First-principles data

crystal	space group	theory	volume [Å³/atom]
Li₆GaSi	No. 160	r²SCAN	15.2
Ca5Se4I2	P-3m1	r2SCAN+rVV10	29.3